DFT results

According to MACE-MPA-0 (machine-learned potential), Cd2Zn4S3Se3 in Cm has a formation enthalpy of -0.70 eV atom⁻¹. At the GGA-PBEsol level, a zinc substitutional in α-Fe (3.12% Zn) shows a near-Fermi-level density of states (DOS, window half-width ≈ 0.4 eV) of 0.950 states/eV per atom, a spin polarization near the Fermi level of 28.78 %, a total spin moment m_s of the cell of 64.79 Bohr magnetons and a highest spin magnetic moment among all atomic sites of 2.148 Bohr magnetons. According to GGA-PBEsol, cubic Nb3As in Pm-3n has a near-Fermi-level density of states (DOS, window half-width ≈ 0.4 eV) of 0.558 states/eV per atom. According to GGA-PBEsol, rhombohedral Cd5SSe2Te2 in R3m (remark: doubtful: it includes the strain energy of another functional's geometry) has a formation enthalpy of -0.46 eV atom⁻¹.